{"formula": "Cu₂BiSbS₂Cl₄", "sg": "Amm2", "xc": "PBEsol", "enthalpy of formation [eV/atom]": -0.61}
{"formula": "Pb₄CdSeTe₄", "sg": "I4/mmm", "xc": "r2SCAN", "m_e* [m_e]": 0.21}
{"formula": "LiMgPtPb", "sg": "F-43m", "xc": "HSE06", "C44 [GPa]": 55.17, "ν_H": 0.320, "longitudinal sound velocity v_l (polycrystalline) [km s⁻¹]": 3.488, "v_t (polycrystal) [km s⁻¹]": 1.796, "Debye characteristic temperature from elastic data [K]": 229.3}
{"formula": "PbSn₂S₃", "sg": "P-3m1", "case": "-2.25% uniaxial strain along [1-100], other dimensions held", "xc": "MACE-MPA-0 (machine-learned potential)", "strain energy [meV atom⁻¹]": 3.401, "uniaxial stress (tension positive) [GPa]": -1.926}
{"formula": "BeMnS₂", "sg": "I-42d", "xc": "HSE06", "theoretical lowest direct bandgap [eV]": 3.886, "directionally averaged hole effective mass (harmonic mean) [m_e]": 0.742, "largest atomic spin magnetic moment [μ_B]": 4.405, "median of the energy distribution of optical transitions [eV]": 8.471}
{"formula": "NaSbO₃", "sg": "Cmcm", "case": "+2% uniaxial strain along [010]", "experiment": "unstrained NaSbO3 (ilmenite, R-3): band gap = 3.6 eV", "xc": "HSE06@PBE", "theoretical lowest direct bandgap [eV]": 2.372}
{"formula": "CsErS₂", "sg": "R-3m", "xc": "WC", "total magnetic moment per atom [Bohr magnetons per atom]": 0.75}
{"formula": "MgHf₂Ni₉", "sg": "P4/mmm", "case": "+0.8% biaxial strain in the (001) plane", "xc": "BEEF-vdW", "total magnetic moment per atom [Bohr magnetons per atom]": 0.07}
{"formula": "CoAlNO", "sg": "Pmc2₁", "xc": "LAK", "remark": "not the ground state; doubtful: it includes the strain energy of another functional's geometry", "enthalpy of formation [eV/atom]": -1.53}
{"formula": "PdAuIn₂", "sg": "P-3m1", "xc": "LDA", "enthalpy of formation [eV/atom]": -0.39}
{"formula": "TaMnPt₂", "sg": "I4/mmm", "xc": "PET-OMat-S (machine-learned potential)", "C44 [GPa]": 130.8, "ν_H": 0.271, "longitudinal sound velocity v_l (polycrystalline) [km s⁻¹]": 4.488, "v_t (polycrystal) [km s⁻¹]": 2.515, "Debye characteristic temperature from elastic data [K]": 336.0}
{"formula": "Hg4STe3", "sg": "P-43m", "xc": "PBE0", "theoretical lowest direct bandgap [eV]": 0.445}
{"formula": "LiHf₂N₃", "sg": "P-3m1", "xc": "LDA", "volume [A^3/atom]": 11.1}
{"formula": "In2Al2SbAs3", "sg": "Cmmm", "xc": "PBEsol", "remark": "doubtful", "optical extinction coefficient at a wavelength of 589 nm": 3.933}
{"formula": "ordered Sc₀.₆Ga₀.₄N", "sg": "I-4m2", "case": "-3.6% biaxial strain in the (001) plane", "xc": "PBEsol", "m_e* [m_e]": 0.87}
{"formula": "Mn₂Ti₃GaS₈", "sg": "R-3m", "xc": "MACE-MPA-0 (machine-learned potential)", "remark": "not the ground state", "volume [A^3/atom]": 19.0}
{"formula": "Hf₄CB", "sg": "I4₁md", "xc": "r2SCAN", "DOS within ~0.4 eV of E_F [states/eV per atom]": 0.630}
{"formula": "YW4Cu3O12", "sg": "Im-3", "case": "on the lattice of YCr4Cu3O12", "xc": "r²SCAN+rVV10", "theoretical energy band gap [eV]": 0.00}
{"formula": "CdBH5", "sg": "C2/c", "xc": "GLLB-SC", "m_e* [m_e]": 0.65}
{"formula": "Ta₁₁Cr", "sg": "Cmmm", "case": "+2.4% biaxial strain in the (001) plane", "xc": "r2SCAN", "volume [A^3/atom]": 17.9}
{"formula": "Pd₅Cu", "sg": "P-62m", "xc": "r2SCAN", "C33 [GPa]": 264.7, "C44 [GPa]": 34.96, "ν_H": 0.399, "longitudinal sound velocity v_l (polycrystalline) [km s⁻¹]": 4.499, "v_t (polycrystal) [km s⁻¹]": 1.848, "Debye characteristic temperature from elastic data [K]": 255.4}
{"formula": "YbScRh2Te2", "sg": "P-4m2", "case": "+0.5% biaxial strain in the (001) plane", "xc": "PET-OMat-S (machine-learned potential)", "volume [A^3/atom]": 21.8}
{"formula": "blue gold (AuIn₂)", "case": "+5.4% shear strain between [001] and [110]", "xc": "LDA", "remark": "doubtful: the k-mesh, or the interpolation on it, may be too coarse", "DOS within ~0.2 eV of E_F [states/eV per atom]": 0.350, "average v_F [10⁵ m/s]": 11.20}
{"formula": "Rh3Ni3Ru2Al8", "sg": "P4mm", "xc": "HSE03+SOC", "theoretical energy band gap [eV]": 0.00}